DFT results

Calculations on Ag$_3$CsBr$_4$ (Pm$\bar{3}$m) with LDA yield a transverse sound velocity v$_t$ of the polycrystalline aggregate of 1.312 km s⁻¹ and a Θ$_D$ (elastic) of 146.2 K. Calculations on CuBa$_2$O$_3$ (Immm) (uniaxial [001] strain of +0.5%) with r²SCAN (remark: without LO-TO splitting) yield a highest optical phonon frequency at Γ of 456 cm⁻¹. With PET-OMat-S (machine-learned potential), we obtain for ScGe$_2$SbSe$_5$ (Cm) a volume of 25.8 Å3/atom. Calculations on Al$_2$Lu$_3$Y$_3$O$_2$ (Fmmm) with r²SCAN (remark: doubtful: the cell and its end members may not have kept one structure) yield a mixing enthalpy with respect to Pm$\bar{3}$m Y$_3$AlO and Pm$\bar{3}$m Lu$_3$AlO of 0.398 meV atom⁻¹. With HSE, we obtain for AlIn$_2$N$_3$ (P3m1) a theoretical direct band gap of 1.366 eV. Calculations on Y₂MnV₃Al₄C₂ (Fmmm) with rMS-RPBEl (remark: not the ground state) yield a net spin moment of 0.32 μB/atom. Calculations on Cu$_2$Mg$_2$Ba$_3$P$_4$ (P$\bar{3}$m1) with HSE yield an enthalpy of formation of -0.96 eV/atom. With HSE, we obtain for ZnZrMg (P4/nmm) (remark: without LO-TO splitting) a highest optical phonon frequency at Γ of 233 cm⁻¹. Calculations on 2H-tin(IV) sulfide (P$\bar{3}$m1) with HSE12s yield a theoretical E$_g$ of 2.34 eV. In the lab, it shows a band gap of 2.28 eV (single crystal, p-type, halogen-free vapor transport, 5% excess sulfur). Calculations on RuCaBa$_2$O$_6$ (I4/m) with HSE (remark: not the ground state) yield a net spin moment of 0.20 μB/atom. Calculations on WTiS$_2$Te$_2$ (P$\bar{6}$m2) (under uniaxial strain of +2% in the [11$\bar{2}$0] direction, other dimensions fixed) with LDA yield a net spin moment of 0.03 μB/atom. Calculations on TiZr$_3$C (Pm$\bar{3}$m) with LDA yield an electronic density of states near the Fermi level (within about 0.2 eV) of 1.155 states/eV per atom. Calculations on ZnMgSr (P4/nmm) with r²SCAN yield an intrinsic resistivity at 300 K of 15.6 μΩ·cm. Calculations on GeSn$_2$ (P3m1) with SCAN+rVV10 (remark: doubtful: it includes the strain energy of another functional's geometry) yield an enthalpy of formation of 0.08 eV/atom. Calculations on Cu$_4$ZnNb (F$\bar{4}$3m) with MS1 yield a volume of 12.8 Å3/atom. With HSE, we obtain for Co$_2$Y$_2$Te (P$\bar{6}$m2) (remark: doubtful) an enthalpy of formation of -0.77 eV/atom. With HISS, we obtain for ScYAs$_2$O$_8$ (I$\bar{4}$m2) a Hill shear modulus of 70.95 GPa, a polycrystalline Young's modulus (Hill) of 184.8 GPa, a single-crystal elastic constant C11 of 270.5 GPa, a single-crystal elastic constant C12 of 50.34 GPa, a single-crystal elastic constant C13 of 107.7 GPa and a single-crystal elastic constant C33 of 363.7 GPa. Calculations on NiK$_2$F$_2$Br$_2$ (C2/m) with HISS (remark: without LO-TO splitting) yield a highest optical phonon frequency at Γ of 479 cm⁻¹. With TM, we obtain for IrB$_2$ (iridium diboride) (Pmmn) a volume of 9.4 Å3/atom. With HSE, we obtain for Sc$_2$Se$_3$ (scandium sesquiselenide) (Immm) (under uniaxial strain of +1% in the [010] direction, other dimensions fixed) a theoretical direct band gap of 2.220 eV. Experiment gives unstrained Sc2Se3 (Fddd) a band gap of 2.13 eV. With SevenNet-0 (machine-learned potential), we obtain for VTiHf$_2$N (P4/mmm) a Hill shear modulus of 51.02 GPa, a polycrystalline Young's modulus (Hill) of 137.4 GPa, a single-crystal elastic constant C11 of 262.9 GPa, a single-crystal elastic constant C12 of 106.0 GPa, a single-crystal elastic constant C13 of 107.4 GPa and a single-crystal elastic constant C33 of 192.0 GPa. Calculations on Ga$_4$As$_3$Sb (P3m1) with GGA-PBEsol yield an enthalpy of formation of -0.23 eV/atom. Calculations on KPH$_2$ (Imm2) with PET-MAD-S 1.6 (machine-learned potential) (remark: without LO-TO splitting) yield a highest optical phonon frequency at Γ of 2330 cm⁻¹. Calculations on CaNi3Al2 (P6/mmm) with HSE yield an electronic density of states near the Fermi level (within about 0.2 eV) of 0.240 states/eV per atom.